Computed values

## VZr (Pm-3m, no. 221)
WC results
total magnetic moment per atom: 0.95 μB/atom

## CoSnV (F-43m, no. 216), cell parameters taken from NbCoSn
LDA results
total magnetic moment per atom: 0.00 μB/atom

## Ag3Fe (Pm-3m, no. 221)
PBE results
remark: not the ground state
total magnetic moment per atom: 0.74 μB/atom

## IrSn (P63/mmc), on the lattice of AuSn
PBE results
total magnetic moment per atom: 0.06 μB/atom

## VFeSb (F-43m), on the lattice of NbFeSb
r2SCAN results
remark: doubtful
total magnetic moment per atom: 0.00 μB/atom

## ordered IrGe0.5Si0.5 (Fm-3m, no. 225)
r²SCAN+D3(BJ) results
remark: doubtful
total magnetic moment per atom: 0.30 μB/atom

## ZrVGe2 (P4/mmm)
LDA results
total magnetic moment per atom: 0.00 μB/atom

## C15 CaNi2 (Fd-3m, no. 227), cell parameters taken from YNi2
PBE results
total magnetic moment per atom: 0.00 μB/atom

## titanium difluoride (Fm-3m, no. 225)
HSE06+D3(BJ) results
total magnetic moment per atom: 0.67 μB/atom

## ordered Ti0.5Zr0.5Ni (Fm-3m, no. 225), cell parameters taken from TiNi2Al
LDA results
total magnetic moment per atom: 0.00 μB/atom

## Al4CoNi3 (Im-3m, no. 229)
PBE results
total magnetic moment per atom: 0.13 μB/atom

## nickel monoaluminide (P4/mmm, no. 123), cell parameters taken from TiAl
LDA results
total magnetic moment per atom: 0.00 μB/atom

## B2 FeTi, cell parameters taken from TiRu
WC results
total magnetic moment per atom: 0.00 μB/atom

## CdFe2V (Fm-3m, no. 225)
PBEsol results
remark: doubtful
total magnetic moment per atom: 0.28 μB/atom

## Al3Mo (Pm-3m, no. 221)
PBEsol results
total magnetic moment per atom: 0.19 μB/atom

## cobalt ditelluride (Pnnm, no. 58)
RPBE results
total magnetic moment per atom: 0.12 μB/atom